Computed values

compound; symmetry; case; functional; surface energy per unit area [J m⁻²]
boron subarsenide (B6As); -; (10-11) facet, outermost layer As, subsurface B; r2SCAN; 2.2
Ta2O11Se2(0001) surface; R-3m, rhombohedral; outermost layer O, subsurface Se; r2SCAN+rVV10; 0.3
FeBiCa2O6(1 1 1) surface; C2/m, monoclinic; outermost layer O, subsurface O and O; r2SCAN+U; 1.0
V2O5H2(0 0 1) surface; C2/m, monoclinic; outermost layer H, subsurface O; r2SCAN+U+rVV10; 0.5
LuTaO4; I41/a; (112) surface, ending in O over 2 O, O and Lu2Ta2; r2SCAN; 1.4
sarcopside-type Ni3(PO4)2; P21/c; (001) surface, ending in Ni over O; r2SCAN+U; 1.1
Bi5TiLa3(10-11) surface; P63/mcm, hexagonal; outermost layer half a plane of LaBi, subsurface Bi; r2SCAN+rVV10; 0.9
Ga5Mn2(3 1 0) surface; P4/mbm, tetragonal; outermost layer Ga, subsurface Mn; r2SCAN; 1.0
Hf2S (dihafnium sulfide); P-3m1, trigonal; (0001) facet, outermost layer half a plane of S, subsurface Hf; r2SCAN; 1.4
CaYPd4In2; P-6m2; (0001) surface, ending in half a plane of Ca over Pd; r2SCAN; 1.0
NbMnF6(1 0 0) surface; Fm-3m, cubic; outermost layer F, subsurface MnNbF4; r2SCAN+U; 0.2
Sc2GeS(0001) surface; R-3m, rhombohedral; outermost layer half a plane of S, subsurface Sc; r2SCAN; 1.3
cubic InSc3(1 1 0) surface; -; outermost layer half a plane of ScIn, subsurface 2 Sc; r2SCAN; 1.4
CsCN7 (cesium 5-azidotetrazolate); P212121, orthorhombic; (0 0 1) facet, outermost layer N, subsurface N; r2SCAN; 0.1
Na4FeO4 (sodium ferrate(IV)); P-1, triclinic; (1 -1 2) facet, outermost layer O (out of Na4O4), subsurface Na (out of Na2FeO2), NaFeO2 (out of Na2FeO2), Na4O3 (out of Na4O4) and Na2FeO2; r2SCAN+U; 0.7
Ca2RhAl3; P63/mmc; (0001) surface, ending in half a plane of Rh over Ca; r2SCAN; 1.3
Sc2Ge3(0 1 0) surface; Immm, orthorhombic; outermost layer Ge, subsurface Sc2Ge; r2SCAN; 0.9
half-Heusler BiPtEr(1 1 0) surface; -; outermost layer BiPtEr, subsurface BiPtEr; r2SCAN; 1.1
rhombohedral antimony tritelluride(0001) surface; -; outermost layer Te, subsurface Sb; r2SCAN+rVV10; 0.2
Y6AuS5; C2/m; (001) surface, ending in half a plane of AuS2 over 3 Y; r2SCAN; 1.4
NiMg4O5(2 0 1) surface; C2/m, monoclinic; outermost layer half a plane of Ni, subsurface O; r2SCAN+U; 1.5
MgIn2N2; R-3m; (0001) surface, ending in In over N; r2SCAN; 1.6
Sc5AsS4(0 0 1) surface; Immm, orthorhombic; outermost layer half a plane of ScAs, subsurface ScS; r2SCAN; 1.0
Sc5NiCu4; P4/mmm; (110) surface, ending in Sc5NiCu4 over Sc5NiCu4; r2SCAN; 1.4